Calculated properties

[MS2] FeNiB2 in I41md (remark: doubtful: it includes the strain energy of another functional's geometry): ΔE relative to the I-4m2 configuration = 2.586 meV per atom
[MS2] ScGeSbTe4 in #67: ΔE relative to the I-4m2 configuration = 17.66 meV per atom
[PBE] GeSc2Te4 in #67: ΔE relative to the I-4m2 configuration = 7.853 meV per atom
[PET-MAD-S 1.6 (machine-learned potential)] In3PAs2 in C222: ΔE relative to the I-4m2 configuration = -1.018 meV per atom
[HSE06] CsRbPdHgI6 in P4/nmm (remark: doubtful: it includes the strain energy of another functional's geometry): ΔE relative to the I-4m2 configuration = 0.769 meV per atom
[PBEsol] YSc2InN4 in #67: ΔE relative to the I-4m2 configuration = -6.424 meV per atom
[MACE-MPA-0 (machine-learned potential)] HfZrTi2N4 in #69: ΔE relative to the I-4m2 configuration = 6.090 meV per atom
[MACE-MPA-0 (machine-learned potential)] Ga3PSb2 in #20: ΔE relative to the I-4m2 configuration = -19.55 meV per atom
[MACE-MPA-0 (machine-learned potential)] Zn3SeTe2 in #119, Imm2 order: ΔE relative to the I-4m2 configuration = 0.000 meV per atom
[PBEsol] InGa2As3 in C2221: ΔE relative to the I-4m2 configuration = -5.707 meV per atom
[LDA] In2AlSb3 in #21 (remark: doubtful: it includes the strain energy of another functional's geometry): ΔE relative to the I-4m2 configuration = -2.397 meV per atom